## YCu16In8B7Se32 (space group P-4), temperature: 300, mass of: Y, mass: 10.8
Boltzmann equation in r²SCAN, with Y's mass set to 10.8 results
wave-like tunneling fraction of the lattice thermal conductivity at 300 K from the Boltzmann transport equation in r2SCAN with the mass of one element altered: 27.60 %
Γ_4ph/Γ_total of heat-carrying phonons at 300 K (r2SCAN, BTE, mass of one element changed): 12.2 %
mean free path Λ50 at which the normalized cumulative κ_lat reaches 0.5 (r²SCAN BTE, one element's mass modified, T = 300 K): 59.5 nm
lattice thermal conductivity along the a axis at 300 K from the Boltzmann transport equation in r2SCAN with the atomic mass of one element changed: 1.00 W m-1 K-1
phonon thermal conductivity along the b axis at T = 300 K from r²SCAN Boltzmann transport calculations with the mass of one atomic species modified: 1.00 W m-1 K-1
κL along c at 300 K (r2SCAN BTE, mass of one atomic species changed): 1.05 W m-1 K-1